Computed values

Formula	Case	Theory	Remark	Result
gaseous ZnHPh	name: hydrido(phenyl)zinc	G0W0@ωB97X-D3(BJ)//ωB97X-D3(BJ)	not checked against measurements	binding energy of occupied level 14 (counted from the highest, with levels of like energy grouped) 19.2 eV; binding energy of occupied level 15 (counted from the highest, with levels of like energy grouped) 19.5 eV; binding energy of occupied level 16 (counted from the highest, with levels of like energy grouped) 23.3 eV; binding energy of occupied level 17 (counted from the highest, with levels of like energy grouped) 26.1 eV
gaseous SbH(iPr)2	name: hydridodiisopropylantimony	G0W0@ωB97X-D3(BJ)//ωB97X-D3(BJ)	not checked against measurements	binding energy of occupied level 14 (counted from the highest, with levels of like energy grouped) 24.7 eV
gaseous SbMe2(NHMe)	name: dimethyl(methylamido)antimony	G0W0@ωB97X-D3(BJ)//ωB97X-D3(BJ)	not checked against measurements	binding energy of occupied level 14 (counted from the highest, with levels of like energy grouped) 22.6 eV; binding energy of occupied level 15 (counted from the highest, with levels of like energy grouped) 26.7 eV
gaseous Si(nPr)Cl3	name: trichloro(propyl)silane	G0W0@ωB97X-D3(BJ)//ωB97X-D3(BJ)	not checked against measurements	binding energy of occupied level 14 (counted from the highest, with levels of like energy grouped) 20.1 eV; binding energy of occupied level 15 (counted from the highest, with levels of like energy grouped) 22.7 eV; binding energy of occupied level 16 (counted from the highest, with levels of like energy grouped) 25.3 eV; binding energy of occupied level 17 (counted from the highest, with levels of like energy grouped) 25.3 eV; binding energy of occupied level 18 (counted from the highest, with levels of like energy grouped) 26.4 eV
gaseous GeCpMe3	name: (cyclopentadienyl)trimethylgermane	G0W0@ωB97X-D3(BJ)//ωB97X-D3(BJ)	not checked against measurements	binding energy of occupied level 14 (counted from the highest, with levels of like energy grouped) 22.0 eV; binding energy of occupied level 15 (counted from the highest, with levels of like energy grouped) 22.1 eV; binding energy of occupied level 16 (counted from the highest, with levels of like energy grouped) 22.9 eV; binding energy of occupied level 17 (counted from the highest, with levels of like energy grouped) 26.3 eV
gaseous GaBr3(C2H4)	name: tribromo(ethylene)gallium	G0W0@ωB97X-D3(BJ)//ωB97X-D3(BJ)	not checked against measurements	binding energy of occupied level 14 (counted from the highest, with levels of like energy grouped) 27.6 eV
gaseous GaCl(NMe3)	name: chloro(trimethylamine)gallium	G0W0@ωB97X-D3(BJ)//ωB97X-D3(BJ)	not checked against measurements	binding energy of occupied level 14 (counted from the highest, with levels of like energy grouped) 23.5 eV; binding energy of occupied level 15 (counted from the highest, with levels of like energy grouped) 25.4 eV; binding energy of occupied level 16 (counted from the highest, with levels of like energy grouped) 25.7 eV; binding energy of occupied level 17 (counted from the highest, with levels of like energy grouped) 29.3 eV
gaseous GaBr3(py)	name: tribromo(pyridine)gallium	G0W0@ωB97X-D3(BJ)//ωB97X-D3(BJ)	not checked against measurements	binding energy of occupied level 14 (counted from the highest, with levels of like energy grouped) 17.7 eV; binding energy of occupied level 15 (counted from the highest, with levels of like energy grouped) 19.3 eV; binding energy of occupied level 16 (counted from the highest, with levels of like energy grouped) 22.0 eV; binding energy of occupied level 17 (counted from the highest, with levels of like energy grouped) 23.1 eV; binding energy of occupied level 18 (counted from the highest, with levels of like energy grouped) 23.6 eV; binding energy of occupied level 19 (counted from the highest, with levels of like energy grouped) 25.8 eV
gaseous InMe3(NMe3)	name: trimethyl(trimethylamine)indium	G0W0@ωB97X-D3(BJ)//ωB97X-D3(BJ)	not checked against measurements	binding energy of occupied level 14 (counted from the highest, with levels of like energy grouped) 22.5 eV; binding energy of occupied level 15 (counted from the highest, with levels of like energy grouped) 22.8 eV; binding energy of occupied level 16 (counted from the highest, with levels of like energy grouped) 23.7 eV; binding energy of occupied level 17 (counted from the highest, with levels of like energy grouped) 29.5 eV
gaseous Si(nPr)(OMe)	name: methoxo(propyl)silicon	G0W0@ωB97X-D3(BJ)//ωB97X-D3(BJ)	not checked against measurements	binding energy of occupied level 14 (counted from the highest, with levels of like energy grouped) 22.0 eV; binding energy of occupied level 15 (counted from the highest, with levels of like energy grouped) 22.6 eV; binding energy of occupied level 16 (counted from the highest, with levels of like energy grouped) 24.7 eV; binding energy of occupied level 17 (counted from the highest, with levels of like energy grouped) 31.2 eV
gaseous Ge(iPr)Cl3	name: trichloro(isopropyl)germane	G0W0@ωB97X-D3(BJ)//ωB97X-D3(BJ)	not checked against measurements	binding energy of occupied level 14 (counted from the highest, with levels of like energy grouped) 20.3 eV; binding energy of occupied level 15 (counted from the highest, with levels of like energy grouped) 23.0 eV; binding energy of occupied level 16 (counted from the highest, with levels of like energy grouped) 24.9 eV; binding energy of occupied level 17 (counted from the highest, with levels of like energy grouped) 25.4 eV; binding energy of occupied level 18 (counted from the highest, with levels of like energy grouped) 26.3 eV
gaseous SiMe3(NEtMe)	name: (ethylmethylamino)trimethylsilane	G0W0@ωB97X-D3(BJ)//ωB97X-D3(BJ)	not checked against measurements	binding energy of occupied level 14 (counted from the highest, with levels of like energy grouped) 21.6 eV; binding energy of occupied level 15 (counted from the highest, with levels of like energy grouped) 21.9 eV; binding energy of occupied level 16 (counted from the highest, with levels of like energy grouped) 22.9 eV; binding energy of occupied level 17 (counted from the highest, with levels of like energy grouped) 23.9 eV; binding energy of occupied level 18 (counted from the highest, with levels of like energy grouped) 27.5 eV
gaseous GaCl3(py)	name: trichloro(pyridine)gallium	G0W0@ωB97X-D3(BJ)//ωB97X-D3(BJ)	not checked against measurements	binding energy of occupied level 14 (counted from the highest, with levels of like energy grouped) 19.3 eV; binding energy of occupied level 15 (counted from the highest, with levels of like energy grouped) 22.0 eV; binding energy of occupied level 16 (counted from the highest, with levels of like energy grouped) 23.8 eV; binding energy of occupied level 17 (counted from the highest, with levels of like energy grouped) 24.5 eV; binding energy of occupied level 18 (counted from the highest, with levels of like energy grouped) 25.9 eV; binding energy of occupied level 19 (counted from the highest, with levels of like energy grouped) 26.7 eV
gaseous Te(OiPr)2	name: diisopropoxotellurium	G0W0@ωB97X-D3(BJ)//ωB97X-D3(BJ)	not checked against measurements	binding energy of occupied level 14 (counted from the highest, with levels of like energy grouped) 22.5 eV; binding energy of occupied level 15 (counted from the highest, with levels of like energy grouped) 24.6 eV; binding energy of occupied level 16 (counted from the highest, with levels of like energy grouped) 30.5 eV
gaseous Zn(NMe2)2	name: bis(dimethylamido)zinc	G0W0@ωB97X-D3(BJ)//ωB97X-D3(BJ)	not checked against measurements	binding energy of occupied level 14 (counted from the highest, with levels of like energy grouped) 20.2 eV; binding energy of occupied level 15 (counted from the highest, with levels of like energy grouped) 22.6 eV; binding energy of occupied level 16 (counted from the highest, with levels of like energy grouped) 27.0 eV